First-principles data

Ga2In5N7 [R3m, No. 160] was studied in r²SCAN, where its elastic Debye temperature θD equals 418.6 K.
Ni2Mo2Si3Ge [P4mm] was studied in r²SCAN, where its E_f equals -0.08 eV per atom.
Within rMS-RPBEl, Ga6Sr [P4/mmm, No. 123] is found to have a mean density of states in a window of roughly ±0.2 eV centred on EF of 0.330 states/eV per atom.
Within SevenNet-l3i5 (machine-learned potential), BaCaHf2O6 [Pmm2] (remark: without LO-TO splitting) is found to have an ω_max(Γ) of 746 cm⁻¹.
Within WC, NbWHfC3 [P3m1, No. 156] (in the unit cell of TiWNbC3) is found to have a mean density of states in a window of roughly ±0.2 eV centred on EF of 0.330 states/eV per atom.
Within LDA, Ni4BPb [P4/mmm, No. 123] is found to have a V/N of 12.3 A^3/atom.
Y2CoTiO6 [R-3] was studied in WC (remark: doubtful: it includes the strain energy of another functional's geometry), where its E_f equals -2.98 eV per atom.
Within HSE, ZnHgMg2S4 [R3m, No. 160] is found to have an E_f of -1.04 eV per atom.
ordered Cd0.5Zn0.5Pd [Fm-3m, No. 225] was studied in r²SCAN, where its mean density of states in a window of roughly ±0.2 eV centred on EF equals 0.383 states/eV per atom and its mean magnitude of the group velocity on the Fermi surface equals 8.461 10⁵ m/s.
ScGe2 [Cmcm, No. 63] (-0.8% biaxial strain parallel to (001)) was studied in rev-vdW-DF2, where its mean density of states in a window of roughly ±0.2 eV centred on EF equals 0.397 states/eV per atom.
Within GGA-PBEsol, Lu3FeO6 [Cmc21] (on the lattice of La3FeO6) (remark: doubtful: a control may not isolate what it is meant to, or may not be quite as described) is found to have a theoretical energy band gap of 1.10 eV.
Within r²SCAN, Ca3Sr3As4P2 [P-62m, No. 189] is found to have a theoretical energy band gap of 0.39 eV.
ZnCd5Se3Te3 [P3m1, No. 156] was studied in Stillinger-Weber (force field), where its lowest ω_opt(Γ) (< 0 if imaginary) equals 29.73 cm⁻¹.
MgTi3Ru4 [R-3m] was studied in GGA-PBEsol, where its E_f equals -0.54 eV per atom.
Within GFN1-xTB (tight binding), Pd8Mo [I4/mmm, No. 139] (-1.5% biaxial strain parallel to (001)) is found to have a V/N of 15.9 A^3/atom.
H4Hg2As2BrCl [Pmm2, No. 25] was studied in r2SCAN+D3(BJ), where its electron effective mass equals 0.43 m₀.
Within PBEsol+DMFT, WV6 [R-3, No. 148] is found to have a largest lasting magnetic moment of any d shell in the paramagnetic regime of 0.287 μB, a maximum instantaneous local moment of a d shell of 1.904 μB and a quasiparticle mass enhancement of 1.303.
B11 AgTi [P4/nmm, No. 129] (uniaxial strain ∥ [110]: +1.6%, transverse dimensions constant) was studied in r²SCAN, where its mean distance to the closest neighbouring atom equals 2.853 angstrom, its shortest Ti–neighbor distance in the first coordination shell equals 2.787 angstrom and its largest Ti–ligand distance in the first coordination shell equals 2.954 angstrom.
Cd3Au8 [C2/m, No. 12] (in the unit cell of Au8Ag3) was studied in HSE, where its theoretical energy band gap equals 0.00 eV.
Sn4CoOs [I422, No. 97] was studied in PET-OMat-S (machine-learned potential), where its G_VRH equals 51.64 GPa, its modulus of elasticity (Hill average) equals 135.1 GPa, its elastic constant C11 equals 195.5 GPa, its elastic constant C12 equals 64.11 GPa, its elastic constant C13 equals 90.84 GPa and its elastic constant C33 equals 175.3 GPa.
Within GGA-PBEsol, GaFeSm [P4/nmm, No. 129] (in the unit cell of SmFeSi) is found to have a net magnetization of 2.49 μ_B/atom.
La4Ni8AgAuSb6 [I-42m] was studied in GGA-PBEsol, where its theoretical energy band gap equals 0.00 eV.
Within GGA-PBEsol, Cu2SiTe3 [Imm2, No. 44] (external pressure of 2 GPa) is found to have an elastic Debye temperature θD of 239.1 K.
Within HSE, PtCoMnMg [P-42m, No. 111] is found to have a mean density of states in a window of roughly ±0.4 eV centred on EF of 0.361 states/eV per atom, a spin polarization near the Fermi level of -28.56 % and a maximum site-projected spin moment of 3.953 μB.
MgCu2F6 [P-31m] was studied in HSE, where its maximum site-projected spin moment equals 0.856 μB.
GaFe2AgTe4 [Fmm2, No. 42] was studied in HSE (remark: not the ground state), where its maximum site-projected spin moment equals 3.559 μB.
HfZrSbAs [P-6m2] was studied in mBEEF, where its mean density of states in a window of roughly ±0.4 eV centred on EF equals 0.273 states/eV per atom.
Within r2SCAN+rVV10, Sn3O4 [P21/c, No. 14] (+1.5% [001] uniaxial strain) is found to have a theoretical minimum direct energy gap of 2.403 eV.
Within PET-OMat-S (machine-learned potential), Bi2Sn2InTl [P1, No. 1] is found to have a polycrystalline transverse sound velocity of 0.967 km/s and an elastic Debye temperature θD of 104.5 K.
ErCoC [P42/mmc] was studied in MACE-MPA-0 (machine-learned potential), where its V/N equals 14.7 A^3/atom.
Pd2CoTi2Si4 [P-3m1, No. 164] was studied in MACE-MPA-0 (machine-learned potential) (remark: without LO-TO splitting), where its ω_max(Γ) equals 298 cm⁻¹.
Within LDA, AuSbTe2 [Cmmm, No. 65] (remark: doubtful) is found to have a mean magnitude of the group velocity on the Fermi surface of 8.932 10⁵ m/s.